Relaxed structures from a DFT study of these cases:
- N on Si's site with added H near the interface of SiO2 on Si(001) (model 2)
- N on Si's site near the interface of SiO2 on Si(001) (model 2)

They can include metastable forms and reference structures, such as a clean host or a free molecule. Learned potentials proposed many of the starting structures, and made any amorphous part.

A periodic cell (H7NO84Si166), relaxed in r2SCAN:
258
Lattice="12.1738 0 0 0 12.1738 0 0.0833 -0.0539 29.9199" pbc="T T T"
H 12.125 8.142 0.058
Si 9.074 6.905 0.221
Si 7.044 10.701 0.554
Si 4.119 5.206 0.68
O 7.858 7.875 0.707
Si 0.949 0.37 0.832
O 8.63 5.516 0.926
H 3.537 1.189 1.137
Si 10.074 2.976 1.104
O 3.882 6.754 1.08
Si 11.171 7.71 1.094
Si 4.924 1.71 1.245
Si 0.037 4.063 1.226
O 2.059 11.384 1.157
Si 10.93 11.599 1.267
O 2.99 9.048 1.886
Si 7.337 8.797 1.979
Si 6.154 12.164 2.233
Si 1.142 2.3 2.31
Si 8.746 4.557 2.252
Si 4.748 3.716 2.384
Si 3.55 7.606 2.432
Si 9.945 1.109 2.482
Si 12.066 6.03 2.474
Si 11.003 9.603 2.467
Si 2.519 10.51 2.462
Si 5.591 7.961 3.534
Si 7.959 0.608 3.626
Si 6.746 4.241 3.55
Si 4.355 11.418 3.639
Si 2.966 2.964 3.693
Si 1.806 6.628 3.721
Si 9.069 9.133 3.663
Si 10.29 5.426 3.841
Si 0.641 10.156 3.83
Si 11.657 1.782 3.893
Si 6.13 6.091 4.926
Si 3.691 1.104 4.962
Si 7.35 2.427 4.967
Si 8.509 10.954 5.029
Si 2.402 4.795 5.074
Si 9.692 7.297 5.111
Si 4.921 9.636 5.077
Si 0.045 12.043 5.107
Si 10.989 3.633 5.189
Si 1.229 8.375 5.192
Si 5.537 1.75 6.295
Si 4.291 5.429 6.348
Si 1.901 0.466 6.374
Si 9.117 3.008 6.441
Si 7.868 6.671 6.421
Si 6.718 10.315 6.409
Si 10.349 11.508 6.419
Si 0.642 4.231 6.528
Si 11.574 7.818 6.531
Si 3.079 8.968 6.491
Si 4.947 3.561 7.641
Si 1.259 2.29 7.705
Si 6.122 12.144 7.734
Si 9.764 1.18 7.78
Si 8.489 4.849 7.787
Si 7.286 8.499 7.778
Si 10.948 9.698 7.803
Si 2.489 10.858 7.779
Si 3.631 7.133 7.898
Si 0.066 6.013 7.973
Si 3.164 2.786 8.938
Si 7.934 0.58 9.113
Si 11.619 1.793 9.125
Si 6.657 4.226 9.128
Si 5.466 7.886 9.136
Si 9.101 9.113 9.136
Si 0.618 10.338 9.125
Si 4.321 11.489 9.101
Si 10.305 5.461 9.165
Si 1.864 6.578 9.509
H 2.798 3.947 9.762
Si 3.727 1.109 10.459
Si 7.347 2.408 10.463
Si 11.113 3.684 10.463
Si 5.909 6.038 10.475
Si 9.656 7.304 10.506
Si 4.865 9.713 10.502
Si 8.525 10.949 10.495
Si 0.034 12.151 10.52
Si 1.18 8.574 10.56
N 2.223 5.489 10.933
Si 0.85 4.557 11.705
Si 3.877 5.58 11.726
Si 5.496 1.831 11.836
Si 9.21 3.024 11.789
Si 7.785 6.715 11.835
Si 6.68 10.391 11.839
Si 1.881 0.627 11.856
Si 11.472 7.989 11.878
Si 3.007 9.254 11.891
Si 10.358 11.54 11.871
Si 1.313 2.593 13.024
Si 4.769 3.733 13.047
Si 8.477 4.852 13.068
Si 9.719 1.189 13.19
Si 12.096 6.152 13.156
Si 3.63 7.412 13.174
Si 7.323 8.618 13.211
Si 6.027 -0.004 13.251
Si 10.947 9.772 13.341
Si 2.418 11.021 13.362
Si 11.63 1.907 14.352
Si 6.654 4.317 14.429
Si 10.236 5.472 14.45
Si 1.755 6.821 14.425
Si 3.075 3.072 14.493
Si 5.492 8.002 14.506
Si 7.866 0.564 14.578
Si 9.104 9.196 14.706
Si 0.581 10.404 14.766
Si 4.266 11.549 14.752
Si 10.954 3.646 15.74
Si 2.526 5.024 15.672
Si 7.344 2.501 15.793
Si 6.32 6.228 15.784
Si 12.148 0.242 15.948
Si 9.374 7.143 15.871
Si 3.658 1.325 15.959
Si 1.122 8.423 16.024
Si 4.842 9.61 16.114
Si 8.469 11.027 16.146
O 7.838 6.657 16.412
Si 0.597 4.506 16.922
Si 4.203 6.066 17.017
Si 9.311 2.66 17.133
Si 10.096 0.336 17.201
Si 5.552 2.03 17.188
Si 11.454 7.311 17.151
Si 1.78 0.944 17.322
Si 3.198 8.263 17.297
Si 6.731 9.993 17.54
O 12.117 5.876 17.573
O 5.313 3.372 18.079
O 6.023 0.886 18.234
H 2.124 11.969 18.199
Si 1.446 3.025 18.486
O 9.108 3.425 18.6
O 11.291 8.025 18.593
Si 4.252 4.435 18.687
O 3.017 8.555 18.907
O 2.875 3.633 19.009
Si 6.007 11.647 19.007
O 9.951 10.196 19.117
Si 7.232 8.441 19.375
Si 10.506 11.697 19.36
O 6.236 7.145 19.506
O 8.792 7.93 19.498
Si 10.225 8.685 19.582
O 4.516 11.42 19.614
O 0.465 2.946 19.774
O 12.069 11.723 19.84
O 4.842 4.967 20.096
Si 8.885 3.247 20.201
O 7.053 11.728 20.249
O 7.881 2.01 20.451
Si 2.935 8.361 20.514
O 9.643 0.098 20.61
H 6.951 9.257 20.578
Si 5.362 6.386 20.664
O 2.325 0.073 20.809
O 10.296 2.916 20.913
O 1.431 7.945 20.939
Si 8.119 0.506 20.993
O 8.225 4.526 20.954
O 4.063 7.299 21.021
O 10.964 8.727 21.011
Si 3.649 11.31 20.971
Si 0.745 -0.037 21.171
Si 11.876 2.777 21.177
O 3.232 9.776 21.217
Si 12.191 7.947 21.731
O 0.141 1.338 21.765
O 11.704 6.411 21.814
O 6.297 6.003 21.941
O 4.561 11.745 22.224
O 0.103 3.881 22.268
Si 7.335 4.797 22.297
O 0.647 11.003 22.293
H 7.954 0.401 22.445
O 6.593 3.417 22.744
Si 12.004 5.309 22.944
O 0.137 8.651 23.195
O 8.253 5.222 23.57
Si 12.23 10.229 23.565
O 1.155 5.782 23.716
Si 4.61 0.013 23.771
O 4.978 1.578 23.762
O 10.714 10.757 23.791
O 10.815 5.311 24.021
Si 6.129 2.643 24.094
O 3.157 11.918 24.429
Si 9.425 4.79 24.611
O 5.72 11.388 24.618
O 9.558 3.177 24.736
O 7.346 1.85 24.827
O 8.213 10.635 24.776
O 0.969 10.52 24.878
O 3.242 5.199 25.013
O 5.612 6.34 24.967
O 6.329 8.867 24.955
Si 9.733 11.094 25.031
O 5.509 3.739 25.093
O 9.675 0.535 25.241
Si 1.656 5.385 25.186
Si 6.733 10.381 25.349
Si 8.845 1.914 25.448
Si 4.746 5.084 25.51
Si 2.398 10.982 25.498
O 0.976 3.958 25.601
Si 6.048 7.592 25.889
O 3.312 9.702 25.882
O 9.193 5.458 26.071
O 1.286 6.597 26.201
O 10.318 10.171 26.223
O 2.926 2.455 26.535
O 7.373 7.239 26.744
O 0.462 1.538 26.83
Si 1.387 2.894 26.762
O 4.849 7.895 26.929
O 2.17 11.75 26.9
O 8.777 2.218 27.033
O 6.675 10.521 26.981
O 4.726 5.135 27.128
H 3.626 2.598 27.18
Si 8.271 6.009 27.281
Si 3.728 8.988 27.286
O 12.019 8.478 27.494
Si 1.097 7.41 27.591
Si 11.136 9.855 27.57
Si 0.913 0.214 27.684
O 7.302 4.79 27.756
O 2.424 8.287 27.931
O 12.021 11.186 27.856
O 5.432 2.886 28.097
O 1.158 3.677 28.142
Si 5.771 4.48 28.158
O 5.522 0.266 28.286
O 4.42 10.037 28.322
Si 5.843 10.837 28.366
O 9.29 0.134 28.511
Si 8.884 1.704 28.546
O 9.146 6.566 28.531
O 0.935 6.257 28.738
O 10.01 9.765 28.758
Si 5.874 1.647 29.063
O 1.283 0.717 29.183
O 7.467 1.805 29.312
Si 1.323 4.764 29.303
O 9.887 2.63 29.411
O 5.502 5.091 29.621
Si 9.404 11.067 29.591
O 2.892 4.689 29.763

A periodic cell (H7NO84Si166), relaxed in r2SCAN:
258
Lattice="12.1738 0 0 0 12.1738 0 0.0833 -0.0539 29.9199" pbc="T T T"
H 12.122 8.147 0.059
Si 9.072 6.909 0.222
Si 7.041 10.708 0.556
Si 4.118 5.213 0.682
O 7.856 7.882 0.703
Si 0.948 0.376 0.832
O 8.625 5.523 0.929
H 3.535 1.195 1.137
Si 10.072 2.979 1.105
O 3.881 6.762 1.079
Si 11.168 7.715 1.095
Si 4.922 1.718 1.245
Si 0.034 4.067 1.227
O 2.058 11.39 1.157
Si 10.928 11.605 1.267
O 2.991 9.057 1.89
Si 7.333 8.803 1.976
Si 6.152 -0.001 2.235
Si 1.141 2.306 2.312
Si 8.744 4.561 2.253
Si 4.745 3.723 2.386
Si 3.549 7.613 2.433
Si 9.941 1.114 2.484
Si 12.065 6.035 2.474
Si 11.002 9.61 2.468
Si 2.519 10.519 2.464
Si 5.591 7.965 3.534
Si 7.954 0.617 3.631
Si 6.745 4.244 3.552
Si 4.352 11.433 3.642
Si 2.965 2.97 3.697
Si 1.805 6.633 3.72
Si 9.064 9.142 3.659
Si 10.29 5.428 3.84
Si 0.64 10.168 3.832
Si 11.656 1.785 3.893
Si 6.127 6.093 4.926
Si 3.688 1.115 4.974
Si 7.337 2.433 4.977
Si 8.507 10.96 5.031
Si 2.4 4.803 5.077
Si 9.684 7.303 5.1
Si 4.925 9.647 5.069
Si 0.051 12.054 5.115
Si 10.989 3.634 5.187
Si 1.23 8.383 5.187
Si 5.52 1.778 6.317
Si 1.896 0.494 6.393
Si 9.117 3.01 6.436
Si 4.295 5.424 6.351
Si 7.866 6.674 6.418
Si 6.713 10.328 6.412
Si 10.349 11.514 6.417
Si 0.642 4.222 6.528
Si 11.564 7.829 6.514
Si 3.081 8.991 6.479
Si 1.303 2.32 7.748
Si 4.893 3.565 7.689
Si 6.111 12.157 7.736
Si 9.764 1.182 7.778
Si 8.487 4.848 7.781
Si 7.284 8.505 7.773
Si 10.948 9.702 7.8
Si 2.492 10.874 7.779
Si 0.045 6.017 7.941
Si 3.645 7.154 7.87
Si 7.931 0.582 9.109
Si 11.629 1.787 9.112
Si 3.113 2.938 9.053
Si 6.654 4.223 9.118
Si 5.466 7.896 9.136
Si 9.102 9.115 9.132
Si 0.625 10.329 9.122
Si 4.312 11.518 9.111
Si 10.303 5.459 9.162
Si 1.851 6.623 9.419
H 2.582 4.461 10.154
Si 3.708 1.163 10.433
Si 7.336 2.405 10.461
Si 11.081 3.663 10.453
Si 5.949 6.048 10.463
Si 9.664 7.306 10.499
Si 4.867 9.728 10.494
Si 8.526 10.95 10.491
Si 0.038 12.146 10.517
Si 1.188 8.565 10.569
N 2.28 5.325 10.798
Si 0.782 4.494 11.728
Si 1.891 0.62 11.847
Si 5.487 1.817 11.829
Si 9.195 3.01 11.79
Si 3.977 5.568 11.752
Si 7.805 6.717 11.838
Si 6.683 10.388 11.837
Si 11.473 7.99 11.874
Si 3.017 9.256 11.887
Si 10.361 11.535 11.866
Si 1.308 2.563 13.039
Si 4.794 3.71 13.064
Si 8.485 4.846 13.067
Si 12.113 6.156 13.144
Si 6.028 -0.009 13.248
Si 9.719 1.179 13.19
Si 3.62 7.406 13.16
Si 7.325 8.616 13.209
Si 10.949 9.771 13.339
Si 2.419 11.018 13.358
Si 11.625 1.889 14.364
Si 6.671 4.306 14.44
Si 10.252 5.46 14.441
Si 1.762 6.812 14.427
Si 3.077 3.069 14.493
Si 5.493 7.986 14.497
Si 7.867 0.554 14.577
Si 9.106 9.192 14.705
Si 4.268 11.541 14.748
Si 0.585 10.397 14.765
Si 10.959 3.638 15.742
Si 2.531 5.017 15.676
Si 7.353 2.489 15.799
Si 6.327 6.219 15.782
Si 9.384 7.137 15.862
Si 12.149 0.228 15.957
Si 3.66 1.317 15.957
Si 1.126 8.417 16.021
Si 4.842 9.599 16.106
Si 8.471 11.021 16.147
O 7.848 6.651 16.401
Si 0.6 4.501 16.925
Si 4.21 6.06 17.019
Si 9.317 2.653 17.139
Si 11.459 7.305 17.147
Si 10.096 0.327 17.207
Si 5.555 2.023 17.186
Si 1.782 0.938 17.324
Si 3.201 8.255 17.296
Si 6.731 9.983 17.536
O 12.12 5.871 17.576
O 5.316 3.364 18.079
O 6.021 0.876 18.231
H 2.132 11.966 18.202
Si 1.448 3.019 18.489
O 9.111 3.42 18.604
O 11.294 8.03 18.583
Si 4.256 4.427 18.689
O 3.017 8.55 18.905
O 2.878 3.626 19.011
Si 6.007 11.637 19.005
O 9.944 10.191 19.123
Si 7.236 8.432 19.371
Si 10.503 11.691 19.366
O 6.237 7.139 19.504
O 8.795 7.918 19.488
Si 10.225 8.678 19.578
O 4.517 11.411 19.614
O 0.466 2.943 19.776
O 12.068 11.715 19.842
O 4.846 4.96 20.097
Si 8.886 3.241 20.205
O 7.056 11.721 20.244
O 7.881 2.004 20.452
Si 2.936 8.355 20.513
O 9.643 0.093 20.617
H 6.961 9.249 20.575
Si 5.364 6.38 20.663
O 2.325 0.065 20.807
O 10.297 2.909 20.916
O 1.431 7.94 20.938
Si 8.117 0.5 20.994
O 8.226 4.521 20.955
O 4.063 7.292 21.017
O 10.964 8.717 21.007
Si 3.65 11.304 20.971
Si 11.878 2.773 21.18
O 3.234 9.769 21.217
Si 0.746 12.13 21.172
Si 12.191 7.94 21.731
O 0.144 1.332 21.764
O 11.705 6.405 21.813
O 6.298 6.001 21.94
O 4.561 11.743 22.223
O 0.104 3.875 22.271
Si 7.336 4.794 22.299
O 0.647 10.997 22.293
H 7.945 0.394 22.445
O 6.593 3.414 22.744
Si 12.004 5.305 22.946
O 0.135 8.647 23.193
O 8.253 5.221 23.571
Si 12.228 10.225 23.567
O 1.155 5.782 23.717
Si 4.609 0.012 23.771
O 4.976 1.577 23.761
O 10.713 10.754 23.79
O 10.814 5.309 24.022
Si 6.127 2.642 24.095
O 3.154 11.916 24.427
Si 9.424 4.789 24.613
O 5.719 11.388 24.618
O 9.556 3.176 24.735
O 7.344 1.849 24.828
O 8.212 10.636 24.776
O 0.968 10.515 24.878
O 3.241 5.202 25.012
O 5.611 6.342 24.967
O 6.328 8.868 24.956
Si 9.731 11.093 25.031
O 5.507 3.74 25.092
O 9.674 0.535 25.239
Si 1.656 5.388 25.188
Si 8.844 1.913 25.449
Si 6.732 10.382 25.35
Si 4.746 5.085 25.51
Si 2.396 10.981 25.498
O 0.975 3.961 25.603
Si 6.048 7.593 25.89
O 3.312 9.703 25.883
O 9.192 5.457 26.072
O 1.286 6.602 26.2
O 10.316 10.172 26.223
O 2.926 2.463 26.531
O 7.373 7.239 26.744
O 0.462 1.542 26.83
Si 1.387 2.898 26.763
O 4.849 7.896 26.931
O 2.168 11.752 26.898
O 8.777 2.219 27.032
O 6.673 10.525 26.982
O 4.726 5.138 27.127
H 3.625 2.594 27.182
Si 8.27 6.009 27.282
Si 3.728 8.99 27.287
O 12.019 8.482 27.494
Si 1.096 7.413 27.592
Si 11.134 9.858 27.571
Si 0.912 0.216 27.684
O 7.3 4.791 27.757
O 2.423 8.289 27.932
O 12.018 11.19 27.854
O 5.428 2.889 28.097
O 1.16 3.678 28.144
Si 5.769 4.483 28.159
O 5.518 0.27 28.286
O 4.419 10.04 28.322
Si 5.841 10.842 28.367
O 9.288 0.136 28.511
Si 8.882 1.706 28.547
O 9.145 6.567 28.532
O 0.932 6.26 28.737
O 10.009 9.768 28.758
Si 5.871 1.651 29.063
O 1.283 0.72 29.182
O 7.464 1.809 29.31
Si 1.321 4.767 29.305
O 9.885 2.632 29.411
O 5.5 5.096 29.621
Si 9.402 11.071 29.593
O 2.89 4.696 29.765

A periodic cell (H7NO84Si166), relaxed in r2SCAN:
258
Lattice="12.1738 0 0 0 12.1738 0 0.0833 -0.0539 29.9199" pbc="T T T"
H 12.124 8.207 0.076
Si 9.062 6.985 0.223
Si 7.008 10.783 0.547
O 7.845 7.984 0.644
Si 4.096 5.287 0.677
Si 0.921 0.441 0.827
O 8.584 5.633 0.975
H 3.514 1.27 1.128
Si 10.042 3.04 1.108
O 3.853 6.84 1.064
Si 11.16 7.795 1.113
Si 4.898 1.803 1.225
Si 0.008 4.128 1.23
O 2.028 11.453 1.155
Si 10.887 11.687 1.275
Si 7.298 8.873 1.934
O 2.977 9.139 1.912
Si 6.136 0.101 2.218
Si 1.122 2.368 2.309
Si 8.723 4.622 2.257
Si 4.724 3.798 2.382
Si 3.53 7.683 2.428
Si 9.899 1.19 2.515
Si 12.045 6.097 2.48
Si 10.987 9.704 2.487
Si 2.503 10.607 2.473
Si 5.58 8.023 3.519
Si 6.721 4.302 3.559
Si 9.007 9.225 3.611
Si 4.349 11.548 3.622
Si 7.896 0.702 3.671
Si 2.944 3.044 3.694
Si 1.787 6.707 3.718
Si 10.268 5.483 3.844
Si 11.64 1.847 3.893
Si 0.633 10.282 3.856
Si 6.107 6.145 4.928
Si 3.666 1.209 4.999
Si 7.263 2.519 5.041
Si 9.607 7.39 5.029
Si 4.936 9.761 5.003
Si 8.474 11.019 5.027
Si 2.379 4.869 5.075
Si 0.058 -0.004 5.18
Si 10.974 3.682 5.187
Si 1.208 8.47 5.169
Si 5.427 1.881 6.426
Si 9.102 3.054 6.438
Si 4.263 5.515 6.353
Si 7.851 6.721 6.415
Si 11.466 7.929 6.4
Si 3.101 9.15 6.376
Si 6.69 10.376 6.418
Si 10.324 11.566 6.407
Si 1.911 0.653 6.488
Si 0.611 4.319 6.525
Si 3.624 7.338 7.727
Si 6.084 0.029 7.756
Si 9.73 1.21 7.767
Si 4.808 3.717 7.838
Si 8.512 4.889 7.779
Si 12.126 6.171 7.791
Si 7.253 8.533 7.785
Si 10.92 9.75 7.776
Si 2.473 10.954 7.775
Si 1.276 2.503 7.891
Si 7.925 0.577 9.118
Si 11.579 1.791 9.121
Si 6.705 4.239 9.132
Si 10.349 5.476 9.149
Si 1.78 6.817 9.054
Si 5.421 7.896 9.127
Si 9.098 9.113 9.121
Si 0.6 10.379 9.102
Si 4.288 11.562 9.127
Si 3.047 3.105 9.399
H 2.32 5.271 10.142
Si 12.198 -0.02 10.512
Si 7.35 2.388 10.476
Si 11.092 3.641 10.451
Si 5.967 6.025 10.464
Si 9.68 7.293 10.486
Si 1.185 8.573 10.45
Si 4.854 9.732 10.497
Si 8.527 10.93 10.492
Si 3.701 1.16 10.555
N 2.609 4.409 10.778
Si 0.904 4.157 11.716
Si 4.101 5.226 11.747
Si 9.222 2.96 11.8
Si 7.835 6.671 11.83
Si 11.544 7.902 11.818
Si 3.014 9.121 11.839
Si 6.698 10.321 11.837
Si 1.884 0.485 11.901
Si 5.553 1.726 11.887
Si 10.379 11.471 11.863
Si 0.067 6.002 13.011
Si 3.63 7.2 13.036
Si 8.522 4.793 13.065
Si 9.738 1.105 13.2
Si 1.312 2.363 13.159
Si 4.907 3.557 13.186
Si 7.343 8.544 13.203
Si 10.989 9.671 13.309
Si 6.061 12.061 13.278
Si 2.44 10.857 13.361
Si 11.619 1.762 14.44
Si 10.348 5.382 14.372
Si 1.808 6.691 14.377
Si 5.488 7.856 14.432
Si 3.113 2.955 14.546
Si 6.761 4.217 14.491
Si 7.896 0.475 14.594
Si 9.141 9.123 14.684
Si 0.597 10.293 14.769
Si 4.277 11.438 14.751
Si 10.983 3.571 15.749
Si 2.56 4.928 15.684
Si 7.403 2.404 15.83
Si 6.371 6.143 15.771
Si 9.446 7.061 15.813
Si 12.16 0.104 16.009
Si 3.683 1.2 16.002
Si 1.159 8.295 15.972
Si 4.854 9.478 16.07
Si 8.501 10.937 16.152
O 7.906 6.583 16.352
Si 0.623 4.428 16.939
Si 4.246 5.976 17.018
Si 11.492 7.223 17.124
Si 10.108 0.246 17.239
Si 5.59 1.935 17.199
Si 9.354 2.578 17.164
Si 3.215 8.161 17.281
Si 1.795 0.842 17.364
Si 6.741 9.891 17.514
O 12.137 5.794 17.6
O 5.334 3.268 18.099
O 6.102 0.793 18.228
H 2.135 11.873 18.247
Si 1.463 2.946 18.508
O 11.326 8.015 18.526
O 9.13 3.339 18.628
Si 4.28 4.346 18.692
O 3.007 8.487 18.884
O 2.899 3.551 19.017
Si 6.036 11.556 19.001
O 9.928 10.131 19.144
Si 7.273 8.346 19.339
O 8.832 7.822 19.436
Si 10.498 11.626 19.398
O 6.258 7.065 19.472
Si 10.247 8.611 19.546
O 4.537 11.382 19.607
O 0.482 2.907 19.798
O 12.066 11.659 19.86
O 4.865 4.895 20.096
Si 8.899 3.171 20.229
O 7.082 11.634 20.243
O 7.891 1.936 20.486
Si 2.95 8.309 20.496
Si 5.379 6.326 20.64
H 7.021 9.159 20.551
O 9.651 0.025 20.659
O 2.331 0.012 20.798
O 10.31 2.846 20.941
Si 8.118 0.425 21.016
O 8.244 4.465 20.962
O 4.079 7.241 20.985
O 1.452 7.906 20.954
O 10.983 8.651 20.974
Si 3.666 11.266 20.961
Si 11.893 2.728 21.203
O 3.271 9.723 21.192
Si 0.756 12.082 21.178
Si 12.202 7.896 21.729
O 0.169 1.287 21.778
O 11.72 6.358 21.8
O 6.316 5.972 21.922
O 4.557 11.725 22.22
O 0.106 3.832 22.299
Si 7.351 4.77 22.296
O 0.66 10.95 22.301
H 7.92 0.313 22.463
O 6.601 3.399 22.751
Si 12.01 5.274 22.952
O 0.108 8.613 23.191
O 8.259 5.225 23.564
Si 12.219 10.191 23.572
O 1.157 5.777 23.712
Si 4.591 0.014 23.764
O 4.96 1.58 23.755
O 10.711 10.745 23.797
O 10.82 5.303 24.028
Si 6.112 2.642 24.101
O 3.132 11.918 24.413
Si 9.423 4.797 24.615
O 5.702 11.403 24.619
O 9.541 3.182 24.728
O 7.325 1.851 24.846
O 8.202 10.66 24.773
O 0.962 10.484 24.881
O 3.243 5.245 25.017
O 5.626 6.366 24.967
O 6.329 8.892 24.967
Si 9.725 11.107 25.031
O 5.488 3.756 25.08
O 9.67 0.549 25.234
Si 1.657 5.419 25.192
Si 8.833 1.923 25.449
Si 6.724 10.409 25.355
Si 4.75 5.114 25.502
Si 2.382 10.985 25.493
O 0.983 3.994 25.619
Si 6.053 7.616 25.899
O 3.317 9.722 25.882
O 9.187 5.47 26.073
O 1.274 6.641 26.19
O 10.296 10.193 26.235
O 2.919 2.469 26.571
O 0.455 1.574 26.822
Si 1.384 2.927 26.78
O 7.382 7.266 26.75
O 4.854 7.921 26.939
O 2.143 11.766 26.885
O 8.774 2.25 27.029
O 6.663 10.57 26.984
O 4.731 5.179 27.118
H 3.632 2.673 27.187
Si 8.279 6.037 27.29
Si 3.728 9.013 27.289
O 12.01 8.521 27.5
Si 1.084 7.449 27.585
Si 11.12 9.893 27.581
Si 0.9 0.248 27.677
O 7.303 4.828 27.778
O 2.419 8.313 27.928
O 11.998 11.23 27.855
O 5.421 2.943 28.085
O 1.145 3.708 28.159
Si 5.765 4.534 28.163
O 5.48 0.321 28.27
O 4.41 10.073 28.32
Si 5.82 10.896 28.361
O 9.273 0.17 28.499
Si 8.867 1.739 28.544
O 9.16 6.592 28.538
O 0.906 6.297 28.728
O 10 9.809 28.776
Si 5.848 1.699 29.047
O 1.266 0.761 29.173
O 7.443 1.837 29.296
Si 1.299 4.811 29.307
O 9.863 2.664 29.418
O 5.478 5.158 29.617
Si 9.38 11.117 29.595
O 2.869 4.756 29.766
